[Ru(C2H4N4)(OH)(H2O)4]²⁺(aq), octahedral, doublet, ligand bound by 1 ring N, protonated at ring N; ligand, in any protonation state: 3-amino-1,2,4-triazole; ωB97M-V/SMD//B3LYP-D4 with no outer waters; Ru–N(ring) Wiberg bond index: 0.54; Wiberg bond order of the Ru–hydroxide bond: 0.78; lowest Ru–OH2 Wiberg bond index: 0.27; max Wiberg BO for Ru–aqua bonds: 0.34
[Ru(C3H3NS)(H2O)5]3+ cation in aqueous media, octahedral, doublet, ligand bound by 1 ring N; ligand, in any protonation state: thiazole; ωB97M-V/SMD//B3LYP-D4 with no outer waters; Ru–N(ring) Wiberg bond index: 0.51; lowest Ru–OH2 Wiberg bond index: 0.34; max Wiberg BO for Ru–aqua bonds: 0.41